Within HSE06, Ni on Si's site in 3C-SiC (F-43m) (3C polytype, charge +1, spin 1/2, about C3v symmetry, nucleus: C with 3 Si at 1.89 to 1.91 Å and 1 Ni at 1.93 Å, 1.93 Å from the atom with the most spin, mean of 3 alike) is found to have a ¹³C isotropic hyperfine parameter a_iso of 1.14 MHz, a dipolar ¹³C hyperfine coupling constant T (A∥ = a_iso + 2T) of -6.97 MHz, a ∫(ρ↑ − ρ↓) dV over the atom's Voronoi cell of -0.030 electrons and a p-projected spin magnetization within the atom's PAW sphere of -0.021 electrons.